First-principles data

r²SCAN predicts that YZn₂AlGa (P4/nmm) (1/1 superlattice) has a density of 5.838 g/cc, a mean nearest-neighbor separation of 2.594 Å, a lattice parameter a of 4.082 Å, a unit-cell parameter c of 10.80 Å, a Ga–neighbour distance averaged over the 4 closest atoms of 2.488 Å and an Al–neighbour distance averaged over the 4 closest atoms of 2.551 Å.

r²SCAN gives InGaAl₂N₃P (R3m) (2/2 superlattice) a density of 4.668 g/cc, a mean nearest-neighbor separation of 2.000 Å, a lattice parameter a of 3.217 Å, a unit-cell parameter c of 74.18 Å, a mean nearest-neighbour distance of Ga of 1.934 Å and a mean nearest-neighbour distance of In of 2.219 Å.

HSE06 gives KScO2 (P63/mmc) a density of 3.504 g/cc, a mean nearest-neighbor separation of 2.293 Å, a lattice parameter a of 3.220 Å, a unit-cell parameter c of 12.25 Å and a Sc–neighbour distance averaged over the 6 closest atoms of 2.152 Å. Measurements on KScO2 (α-NaFeO2 type, R-3m) find a density of 3.46 g/cm³ (powder).

r²SCAN predicts that Sr2Ni4GaGe (Pmm2) (1 + 1 superlattice) has a density of 5.987 g/cc, a mean nearest-neighbor separation of 2.534 Å, a lattice parameter a of 4.088 Å, a lattice constant b of 6.578 Å, a unit-cell parameter c of 5.697 Å and a Ge–neighbour distance averaged over the 6 closest atoms of 2.388 Å.

PBEsol gives CrCoCuIn (P4/nmm) (1/1 superlattice) a density of 8.896 g/cc, a mean nearest-neighbor separation of 2.551 Å, a lattice parameter a of 4.153 Å, a unit-cell parameter c of 6.261 Å, a Co–neighbour distance averaged over the 8 closest atoms of 2.551 Å and a Cu–neighbour distance averaged over the 8 closest atoms of 2.653 Å.

HSE06 gives RbBaP (F-43m) a density of 3.580 g/cc, a mean nearest-neighbor separation of 3.369 Å, a lattice parameter a of 7.780 Å and a Rb–neighbour distance averaged over the 4 closest atoms of 3.369 Å.

r²SCAN predicts that SnAu (P6/mmm) (2/2 superlattice) has a density of 11.39 g/cc, a mean nearest-neighbor separation of 2.727 Å, a lattice parameter a of 3.058 Å, a unit-cell parameter c of 11.37 Å, a Sn–neighbour distance averaged over the 8 closest atoms of 3.033 Å and an Au–neighbour distance averaged over the 8 closest atoms of 2.975 Å. When SnAu (NiAs type, P63/mmc) is measured, the density is 11.6 g/cm³.

HSE06 predicts that AlGaSe₃ (Pmm2) (2/2 superlattice) has a density of 4.333 g/cc, a mean nearest-neighbor separation of 2.373 Å, a lattice parameter a of 3.859 Å, a lattice constant b of 11.69 Å, a unit-cell parameter c of 11.33 Å and a Ga–neighbour distance averaged over the 4 closest atoms of 2.429 Å.

r²SCAN gives HfZrTi2Ge8 (Pmm2) (2 + 2 superlattice) a density of 7.689 g/cc, a mean nearest-neighbor separation of 2.638 Å, a lattice parameter a of 3.718 Å, a lattice constant b of 3.728 Å, a unit-cell parameter c of 29.50 Å and a Hf–neighbour distance averaged over the 10 closest atoms of 2.864 Å.

r²SCAN predicts that Ti₆InSn (Pmm2) (1/1 superlattice) has a density of 6.018 g/cc, a mean nearest-neighbor separation of 2.837 Å, a lattice parameter a of 4.779 Å, a lattice constant b of 5.706 Å, a unit-cell parameter c of 5.270 Å and an In–neighbour distance averaged over the 12 closest atoms of 2.951 Å.

r²SCAN gives HfNiCuAl (P3̄m1) a density of 9.322 g/cc, a mean nearest-neighbor separation of 2.501 Å, a lattice parameter a of 4.116 Å, a unit-cell parameter c of 7.958 Å and a Hf–neighbour distance averaged over the 14 closest atoms of 2.873 Å.

r²SCAN predicts that La₂VWN₄ (P4/mmm) (1/1 superlattice) has a density of 8.424 g/cc, a mean nearest-neighbor separation of 2.151 Å, a lattice parameter a of 5.640 Å, a unit-cell parameter c of 3.523 Å, a W–neighbour distance averaged over the 4 closest atoms of 2.014 Å and a V–neighbour distance averaged over the 4 closest atoms of 1.975 Å.